First-principles data

We ran r²SCAN+SOC on the Ge1 La1 Pt1(110) surface (space group I4₁md) (6.0 Å thick) and found that its density of states within about 0.2 eV of the Fermi level is 0.627 states/eV per atom.
When a (100)-oriented film of Si1 Ti1 (around 10 angstroms thick, outermost silicon swapped out for aluminum) is calculated with DFT-PBE, the density of states within about 0.2 eV of the Fermi level is 0.699 states/eV per atom.